Simulation summary

β-Ga2O3 (C2/m), Fe on Ga's site next to Ge on Ga's site, in its lowest form at each charge by HSE06 hybrid DFT (remark: the supercell may bias an open shell's anisotropy; not checked against measurements) → dE_f/dε_∥ ((001) biaxial strain, tension positive, charge state +1, EF = E_VBM) -18 meV/%, ∂E_form/∂ε for [100] uniaxial loading with free lateral relaxation, tensile strain positive, charge +1, Fermi energy at the VBM -10 meV/%
wet-chemical oxidation by aqueous ClO⁻ of the Si-H bond in Si(OH)3-H, 3 additional explicit water molecules, 1 M etchant, stepwise oxidation by B3LYP-D4/C-PCM (remark: this method missed its lab check; only the oxidant's O transfer was searched, and its Cl transfer may be much faster) → rise in G at 25 °C evaluated between the same two points as the ωB97M-V barrier 56.4 kJ mol⁻¹
diamond-cubic germanium (Fd-3m, no. 227), Ga at a substitutional site next to Ga at a substitutional site (Ga_Ge–Ga_Ge), μ_tot(q = -1) = 1 μB, μ_tot(q = -2) = 0 μB by HISS (remark: the pair isn't bound at some charges; from an extrapolated curve; such values missed their lab check) → Franck–Condon relaxation energy in charge state -1 after a vertical transition from charge state -2 0.16 eV, dimensionless Huang–Rhys coupling constant S for the defect relaxing in charge state -1 from its charge -2 geometry 9.1
hydroxylated rutile SnO2(110) with 4.7 terminal and 4.7 bridging OH per nm², surface O atom (bonded to H and Sn, and to In of the adsorbate; donating an H bond to O; 0.1 Å above the adsorbate-free surface's top heavy atom) beside the adsorbed product of the step O-InMe2* + H2O → O-InMe(OH)* + CH4 (earlier: InMe3 binds at O-H and loses Me as CH4), surface coverage 0.78 nm⁻² by r2SCAN on r2SCAN+rVV10 geometries (remark: the product may have lower forms) → Bader charge on O in the ground state -1.27 e, Bader charge of O with the core hole (hole charge included) -0.82 e
gas-phase dissociation TeMe(NEt2) → TeMe + NEt2 by CCSD(T)//ωB97X-D3(BJ) (remark: not checked against measurements) → energy required to break the bond at T = 0 K 1.72 eV
gaseous SiH2(OSiH3), name: dihydrido(siloxo)silicon by binary-encounter-Bethe (BEB) theory on Hartree-Fock orbitals with an ωB97M-V threshold (remark: this method missed its lab check) → maximum of the total ionization cross section σ_ion(E) for electron collisions 9.11 Å²
rs-AlN with 16.7 cation% Ga and 16.7 cation% Y, cell and ions relaxed to zero stress, single Al32Ga8Y8N48 SQS cell by DFT (PBEsol) (remark: not checked against measurements) → a 4.254 Å
RhF4 adsorbed on Al/Rh-terminated RhAl(110) precovered with 7.9 C per nm², 1.01 nm² cell by optB88-vdW//rev-vdW-DF2 (remark: the same calculation in rev-vdW-DF2 missed its lab check on clean surfaces; the surface itself rearranges; the layer rearranges into a lower form than its reference; the layer has a lower arrangement that the search missed; may include a further rebuilding of the surface; the layer is metastable) → binding energy to the surface (negative if bound) -9.24 eV, shift in adsorption energy vs. the clean surface (positive if weaker) -2.37 eV
Al0.25Ga0.75N with Si3N4 films on its polar faces, N atom (bonded to 3 Si at 1.70 to 1.77 Å; 5.2 Å from the defect's centre; 4.0 Å into the amorphous Si3N4 from the interface at the metal face (0001) of Al0.25Ga0.75N) at an N vacancy (charge -1; 1.2 Å into the amorphous Si3N4 from the interface at the metal face (0001) of Al0.25Ga0.75N) in a stack by PBEsol ΔSCF on HSE06 geometries (remark: atoms' shifts narrowly missed their lab check; one small model of the interface) → N 1s chemical shift relative to the same atom in the absence of the defect -0.29 eV, initial-state part of the defect-induced N 1s BE shift (same atom, with vs. without the defect) -0.29 eV, final-state term of ΔEB(N 1s) relative to the same atom in the defect-free model 0.00 eV
diamond(111), with one H on each top C atom, after adsorbing 18.3 O per nm², reaction O(g) → O(surface), cell area 0.88 nm² by r2SCAN+rVV10 (remark: this method missed its lab check on metals) → mean differential reaction energy over the range from zero to this coverage -4.34 eV
an N vacancy near the interface of pseudomorphic Al0.5Ga0.5N on GaN(0001), 1.0 Å into the Al0.5Ga0.5N from interface 1, the Ga face, (0001), of GaN against Al0.5Ga0.5N, total charge +2, reaction: H in the N vacancy → the vacancy + H on a nearby anion by HSE06 + transition-state theory with a kT/h prefactor (remark: one path at one site in one model; not checked against measurements) → log10(kf/s⁻¹) with zero-point energy correction at 125 °C -16.9, log10(kf/s⁻¹) with zero-point energy correction at 400 °C -4.5
zinc-blende BP (F-43m), Bi on P's site, with the pure elements as reservoirs by HSE06 hybrid DFT (remark: not checked against measurements) → formation energy with the Fermi level at midgap 4.04 eV, defect charge state q (EF at midgap) 0.00 e, energy of formation for net charge 0 with the electron chemical potential at the VBM 4.04 eV
[Zr(OH)4(H2O)2](aq) + C4H7NO4 ⇌ [Zr(C4H5NO4)(OH)2(H2O)2](aq) + 2 H2O, ligand, in any protonation state: iminodiacetate by ωB97M-V/SMD//B3LYP-D4 with no outer waters (remark: not checked against measurements, and ωB97M-V/SMD's mean absolute error on binding constants is 9.3 log units) → log_10 K (25 °C) 15.1, standard reaction Gibbs energy at 25 °C -86.5 kJ mol⁻¹
monoclinic hafnium oxide, substitutional Sc on the Hf site next to substitutional Ti on the Hf site (Sc_Hf–Ti_Hf), q = 0, S = 1/2, approximately C1 symmetry by PBEsol on HSE06 geometries (remark: a lower, rearranged state exists) → net spin magnetization summed over all Hf sites -0.04 electrons, net spin magnetization summed over all O sites 1.05 electrons, net spin magnetization summed over all Sc sites -0.01 electrons, net spin magnetization summed over all Ti sites 0.00 electrons
cubic Y2O3 (Ia-3), Ca on Y's site next to N on O's site, charge +2, spin 1, on the Y site with 6 O at a mean 2.28 Å, about C1 symmetry, nucleus: Ca with 5 O at 2.22 to 2.39 Å and 1 N at 2.45 Å, part of the defect, 2.45 Å from the atom with the most spin by PBEsol on HSE06 geometries (remark: the isotropic part lacks core polarization) → ⁴³Ca Fermi contact coupling 1.28 MHz, anisotropic ⁴³Ca hyperfine constant b (A∥ = a + 2b) -0.82 MHz
the gas-phase protolysis Sn(N(CH3)2)4 + HCl → Sn(N(CH3)2)3Cl + HN(CH3)2 by ωB97X-D3(BJ) → Sn-Cl bond length in the first product (bond formed by the reaction) 2.35 Å, BO_Mayer(Sn–Cl) of the new bond in product 1 0.95, Hirshfeld atomic charge of tin in product 1 0.64 e, d(H–N) of the new bond in the second product 1.01 Å, MBO of the newly formed H–N bond in product 2 0.98
zinc-blende GaAs (F-43m), Sb on Ga's site, net spin 1 μB at charge +1 and 0 μB at charge 0 by HISS (remark: such values missed their lab check) → emission FWHM at 0 K for electron capture in charge state +1 0.09 eV, PL FWHM (0 K, hole capture, initial charge 0) 0.12 eV
bare Rh(111), Cl atom (bonded to W, and to 2 Rh of the surface; one of 2 alike) of intact adsorbed WCl5, coverage 1.01 per nm² by r2SCAN on r2SCAN+rVV10 geometries (remark: includes a rearrangement of the slab; may be in another magnetic state; at best metastable, as a reacted form is lower) → Bader charge on Cl in the ground state -0.46 e, Bader charge of Cl with the core hole (hole charge included) -0.02 e, screening electrons gained by the adsorbate with the core hole (Bader count, which overstates charge transfer) 0.72
polar o-HfO2 with 6.25% of the cations replaced by Ca and 3.12% of the O sites left vacant as compensation, (111) film, -2% biaxial strain, one Hf30Ca2O62 SQS, lowest-barrier unconstrained switching path found, 32 f.u. by r2SCAN meta-GGA (remark: not checked against measurements) → ferroelectric switching barrier 25.8 meV per formula unit
HfN (Fm-3m), dissolved V, rich limits set by the pure elements or spontaneous vacancies, ignoring other compounds by r2SCAN meta-GGA (remark: not checked against measurements) → Hf-rich equilibrium activation enthalpy of interstitial diffusion, with its most stable site as the zero of energy 8.85 eV, N-rich equilibrium activation enthalpy of interstitial diffusion, with its most stable site as the zero of energy 9.74 eV
gas-phase oxidative addition Ru(PhEt) + CH4 → RuH(PhEt)(CH3), PhEt: ethylbenzene by PW6B95-D3(BJ) on a saddle from the learned potential OrbMol-v2 (remark: not checked against measurements; DFT didn't confirm this saddle) → saddle-point electronic energy relative to the reactant asymptote on the singlet PES (step 1 of 2) 85.4 kJ mol⁻¹, saddle-point electronic energy relative to the reactant asymptote on the singlet PES (step 2 of 2) 24.7 kJ mol⁻¹
interstitial O near the Al2O3/GaN(0001) interface, depth 5.1 Å in a-Al2O3 from interface 2 (N-face GaN (000-1) against Al2O3), coordinated by 2 Al and 1 O at q = 0, by 3 Al at q = -2 by HISS (remark: one site in one model; the defect moves or rebonds away from this site; its depth differs with its charge; the same calculation in HSE06 missed its lab check) → effective correlation energy U_eff at charge state -1 -0.61 eV
(Ca, Ta)-codoped t-HfO2 (P42/nmc) with dopants on 6.25% and 12.5% of cation sites, respectively, cell and ions relaxed to zero stress, single Hf26Ta4Ca2O64 SQS cell by r2SCAN+rVV10 (remark: the tetragonal cell is distorted, and is tetragonal only on average) → cell volume divided by the number of cation sites 33.76 Å³
vacancy-compensated La-doped HfO2 in the antipolar Pbca structure, 12.5% La on cation sites, 3.12% V_O on O sites, in-plane cell vectors of the polar phase's (001) plane scaled by -2% biaxial strain, own orientation of lowest energy, one special quasi-random Hf28La4O62 cell by r2SCAN meta-GGA (remark: not checked against measurements) → pseudocubic lattice parameter, shortest axis 5.005 Å, bpc (apc ≤ bpc ≤ cpc) 5.184 Å, maximum pseudocubic lattice parameter 5.309 Å
a-InGaZnO (In:Ga:Zn = 1:2:1), Ga atom (bonded to 4 O; 3.98 Å from the defect) at interstitial H (charge -1; as H on metal; nearest metals Ga at 1.7 Å, In at 2.1 Å, Zn at 3.5 Å, Ga at 3.6 Å and Ga at 3.8 Å) by r2SCAN meta-GGA (remark: not checked against measurements; a learned potential made the glass; usually not the lowest form at this charge; includes a lasting rearrangement of the glass; without the cell's charged background, about 0.2 eV higher per unit of positive charge; with the core hole its sign may differ) → ΔEB(Ga 1s, initial state) with respect to the pristine-film Ga average -0.23 eV, defect-induced initial-state shift in the Ga 1s binding energy of the same atom 0.32 eV
CH2 adsorbed on the Ru(0001) surface precovered with 2.9 × 10^14 PF3/cm², A = 1.02 nm² by r2SCAN+rVV10//rev-vdW-DF2 (remark: the same calculation in rev-vdW-DF2 missed its lab check on clean surfaces) → ΔE_form (ref. CH4(g) and H2(g)) 0.42 eV, shift in adsorption energy vs. the clean surface (positive if weaker) 0.05 eV
low-cristobalite SiO2(101) surface with 4.9 Cl per 100 Å², etch step (*O)SiCl3 + HCl(g) + H2O(g) → *OH + H2O(g) + SiCl4(g) (HCl breaking the last Si-O back bond, with H2O as the proton's relay; once the site has reacted with 2 HCl), in-plane cell area of 1.63 nm² by r2SCAN+rVV10 (remark: this method missed its lab check on barriers) → intrinsic activation barrier (referenced to the adsorbed reactants) 1.56 eV, energy of the transition state with respect to the infinitely separated reactants 0.85 eV, reverse barrier from the adsorbed products 1.58 eV, overall activation energy (maximum energy rise from any state to any later state, desorption included) 1.56 eV
HfZrO4 (HZO) (Pc, no. 7), substitutional Mg on the Hf site next to a vacant O site (Mg_Hf–Va_O), at an O site coordinated by 2 Hf and 1 Zr (mean distance 2.11 Å), magnetic moment 0 μB in charge state +2 and 1 μB in charge state +1 by HISS (remark: a lower electronic state was found; one charge is never the lowest (negative U); such values missed their lab check) → vertical transition energy for radiative electron capture, initial charge state +2 0.21 eV
SF6 on anatase TiO2(101) fluorinated to 5.2 nm⁻² terminal F plus 5.2 nm⁻² bridging F, not dissociated, surface concentration 0.86E14 cm-2 by r2SCAN+rVV10 → surface deformation energy 0.00 eV, E(adsorbate in adsorbed geometry) − E(relaxed free adsorbate) 0.00 eV, interaction energy of the strained adsorbate and surface in the distortion/interaction analysis -0.26 eV, Ec^nl contribution to E_ads -0.20 eV
gas-phase dissociation YH(OiPr)2⁻ → YH(OiPr) + OiPr⁻ by ωB97M-V//ωB97X-D3(BJ) (remark: not checked against measurements) → D(0 K) 3.77 eV
non-crystalline In-Zn oxide of metal composition In:Zn = 1:3, O atom (neighbours Zn at 1.95 Å (which has 4 O), Zn at 1.97 Å (4 O), Zn at 1.97 Å (4 O), Zn at 2.05 Å (6 O); 3.33 Å from the defect) at interstitial H (charge -1; as H on metal; nearest metals Zn at 1.6 Å, Zn at 1.9 Å, In at 2.2 Å, Zn at 3.0 Å and Zn at 3.1 Å) by LAK on r2SCAN geometries (remark: such values missed their lab check; a learned potential made the glass; usually not the lowest form at this charge) → ¹⁷O quadrupolar coupling constant C_Q -2.98 MHz, asymmetry ηQ of the quadrupole coupling tensor 0.86
non-crystalline In-Ga oxide of metal composition In:Ga = 1:5, O atom (bonded to 1 In and 2 Ga; 3.25 Å from the defect) at interstitial H (charge +1; as a hydroxyl; nearest metals Ga at 2.3 Å, Ga at 2.5 Å, In at 2.8 Å, Ga at 2.8 Å and In at 3.3 Å) by LAK on r2SCAN geometries (remark: such values missed their lab check; a learned potential made the glass; includes a lasting rearrangement of the glass) → ¹⁷O quadrupolar coupling constant C_Q 4.03 MHz